First-principles data

[PBEsol] B₄P₂AsSb (space group P3m1): C44 = 100.2 GPa, Poisson's ratio (Voigt–Reuss–Hill average) = 0.184, Vickers hardness HV from an empirical formula = 16.97 GPa, longitudinal sound speed in the polycrystalline material = 7.936 km s⁻¹, aggregate shear-wave velocity VS = 4.939 km s⁻¹, elastic Debye temperature θD = 679.0 K
[SevenNet-l3i5 (machine-learned potential)] Rb₂GeSe₂O₈ (space group R3̄m): C44 = 15.43 GPa, Poisson's ratio (Voigt–Reuss–Hill average) = 0.301, longitudinal sound speed in the polycrystalline material = 3.930 km s⁻¹, aggregate shear-wave velocity VS = 2.099 km s⁻¹, elastic Debye temperature θD = 276.1 K
[PBEsol] CrVZrN₃ (space group P3m1): C44 = 181.7 GPa, Poisson's ratio (Voigt–Reuss–Hill average) = 0.259, longitudinal sound speed in the polycrystalline material = 8.433 km s⁻¹, aggregate shear-wave velocity VS = 4.809 km s⁻¹, elastic Debye temperature θD = 750.5 K
[PET-MAD-S 1.6 (machine-learned potential)] Ti2WAl (space group P4/mmm): C44 = 71.97 GPa, Poisson's ratio (Voigt–Reuss–Hill average) = 0.314, longitudinal sound speed in the polycrystalline material = 5.263 km s⁻¹, aggregate shear-wave velocity VS = 2.741 km s⁻¹, elastic Debye temperature θD = 361.9 K
[EAM (force field)] PdCu₂Ag (space group P4/mmm): C44 = 62.59 GPa, Poisson's ratio (Voigt–Reuss–Hill average) = 0.391, longitudinal sound speed in the polycrystalline material = 4.179 km s⁻¹, aggregate shear-wave velocity VS = 1.770 km s⁻¹, elastic Debye temperature θD = 246.5 K
[MACE-MPA-0 (machine-learned potential)] TiMoSi2C4 (space group P3m1): C44 = 69.28 GPa, Poisson's ratio (Voigt–Reuss–Hill average) = 0.305, longitudinal sound speed in the polycrystalline material = 7.943 km s⁻¹, aggregate shear-wave velocity VS = 4.210 km s⁻¹, elastic Debye temperature θD = 617.8 K
[PET-MAD-S 1.6 (machine-learned potential)] Cs2PdCdBr6 (space group I4/mmm): C44 = 5.50 GPa, Poisson's ratio (Voigt–Reuss–Hill average) = 0.258, longitudinal sound speed in the polycrystalline material = 2.412 km s⁻¹, aggregate shear-wave velocity VS = 1.378 km s⁻¹, elastic Debye temperature θD = 141.8 K
[SevenNet-l3i5 (machine-learned potential)] Na₂AlBO₄ (space group I4̄): C44 = 78.89 GPa, Poisson's ratio (Voigt–Reuss–Hill average) = 0.266, longitudinal sound speed in the polycrystalline material = 7.786 km s⁻¹, aggregate shear-wave velocity VS = 4.394 km s⁻¹, elastic Debye temperature θD = 661.6 K
[MACE-MPA-0 (machine-learned potential)] Ti₂Co₃Al (space group P4/mmm): C44 = 84.80 GPa, Poisson's ratio (Voigt–Reuss–Hill average) = 0.327, longitudinal sound speed in the polycrystalline material = 6.280 km s⁻¹, aggregate shear-wave velocity VS = 3.188 km s⁻¹, elastic Debye temperature θD = 455.5 K
[rigid-ion Morse (force field)] Ba₄Sn₃O₁₀ (space group I4/mmm): C44 = 48.55 GPa, Poisson's ratio (Voigt–Reuss–Hill average) = 0.281, longitudinal sound speed in the polycrystalline material = 5.532 km s⁻¹, aggregate shear-wave velocity VS = 3.053 km s⁻¹, elastic Debye temperature θD = 410.6 K
[MACE-MPA-0 (machine-learned potential)] Co₂WSi₃ (space group P4̄m2): C44 = 82.29 GPa, Poisson's ratio (Voigt–Reuss–Hill average) = 0.329, longitudinal sound speed in the polycrystalline material = 6.193 km s⁻¹, aggregate shear-wave velocity VS = 3.127 km s⁻¹, elastic Debye temperature θD = 435.3 K
[MACE-MPA-0 (machine-learned potential)] Ag₂CoAl₃ (space group P3m1): C44 = 27.94 GPa, Poisson's ratio (Voigt–Reuss–Hill average) = 0.343, longitudinal sound speed in the polycrystalline material = 4.676 km s⁻¹, aggregate shear-wave velocity VS = 2.283 km s⁻¹, elastic Debye temperature θD = 306.4 K
[SevenNet-l3i5 (machine-learned potential)] CdZrF₆ (space group P3̄1c): C44 = 27.75 GPa, Poisson's ratio (Voigt–Reuss–Hill average) = 0.067, longitudinal sound speed in the polycrystalline material = 3.092 km s⁻¹, aggregate shear-wave velocity VS = 2.107 km s⁻¹, elastic Debye temperature θD = 262.5 K
[PET-OMat-S (machine-learned potential)] AuGaS₂ (space group P4₂/m), on the lattice of AuAlS2: C44 = 5.72 GPa, Poisson's ratio (Voigt–Reuss–Hill average) = 0.241, longitudinal sound speed in the polycrystalline material = 1.951 km s⁻¹, aggregate shear-wave velocity VS = 1.140 km s⁻¹, elastic Debye temperature θD = 122.0 K
[r²SCAN] LuCr2AlO6 (space group R3), on the lattice of ScCr2AlO6: C44 = 130.0 GPa, largest local magnetic moment (spin contribution) = 2.555 μ_B, Poisson's ratio (Voigt–Reuss–Hill average) = 0.311, longitudinal sound speed in the polycrystalline material = 7.661 km s⁻¹, aggregate shear-wave velocity VS = 4.009 km s⁻¹, elastic Debye temperature θD = 622.5 K
[PBEsol] ZnN (space group F-43m): C44 = 47.33 GPa, Poisson's ratio (Voigt–Reuss–Hill average) = 0.427
[MACE-MPA-0 (machine-learned potential)] Ta₂MoO₆ (space group P3̄1m): C44 = 72.64 GPa, Poisson's ratio (Voigt–Reuss–Hill average) = 0.354, longitudinal sound speed in the polycrystalline material = 5.428 km s⁻¹, aggregate shear-wave velocity VS = 2.580 km s⁻¹, elastic Debye temperature θD = 374.7 K
[PET-OMat-S (machine-learned potential)] Mn₂NiZnC (space group P4/mmm): C44 = 60.72 GPa, Poisson's ratio (Voigt–Reuss–Hill average) = 0.288, longitudinal sound speed in the polycrystalline material = 5.972 km s⁻¹, aggregate shear-wave velocity VS = 3.259 km s⁻¹, elastic Debye temperature θD = 485.8 K
[EAM (force field)] Ni8Ag (space group I4/mmm): C44 = 94.87 GPa, Poisson's ratio (Voigt–Reuss–Hill average) = 0.309, longitudinal sound speed in the polycrystalline material = 5.051 km s⁻¹, aggregate shear-wave velocity VS = 2.658 km s⁻¹, elastic Debye temperature θD = 389.7 K
[PET-OMat-S (machine-learned potential)] MoCo₃B₂ (space group P6/mmm): C44 = 174.7 GPa, Poisson's ratio (Voigt–Reuss–Hill average) = 0.278, longitudinal sound speed in the polycrystalline material = 7.165 km s⁻¹, aggregate shear-wave velocity VS = 3.972 km s⁻¹, elastic Debye temperature θD = 617.8 K
[PET-OMAD-S (machine-learned potential)] BaRh₃Ge₂ (space group P6/mmm): C44 = 74.69 GPa, Poisson's ratio (Voigt–Reuss–Hill average) = 0.285, longitudinal sound speed in the polycrystalline material = 4.921 km s⁻¹, aggregate shear-wave velocity VS = 2.699 km s⁻¹, elastic Debye temperature θD = 342.6 K
[SevenNet-l3i5 (machine-learned potential)] Cr₅Mo₄Fe (space group P4/mmm): C44 = 64.41 GPa, Poisson's ratio (Voigt–Reuss–Hill average) = 0.371, longitudinal sound speed in the polycrystalline material = 5.794 km s⁻¹, aggregate shear-wave velocity VS = 2.621 km s⁻¹, elastic Debye temperature θD = 373.0 K
[MACE-MPA-0 (machine-learned potential)] Ta₃RhFe₂Al₃ (space group P6̄2m): C44 = 90.22 GPa, Poisson's ratio (Voigt–Reuss–Hill average) = 0.350, longitudinal sound speed in the polycrystalline material = 5.047 km s⁻¹, aggregate shear-wave velocity VS = 2.421 km s⁻¹, elastic Debye temperature θD = 330.8 K
[PET-MAD-S 1.6 (machine-learned potential)] TaV2N3 (space group R32): C44 = 224.1 GPa, Poisson's ratio (Voigt–Reuss–Hill average) = 0.178, longitudinal sound speed in the polycrystalline material = 8.066 km s⁻¹, aggregate shear-wave velocity VS = 5.049 km s⁻¹, elastic Debye temperature θD = 785.0 K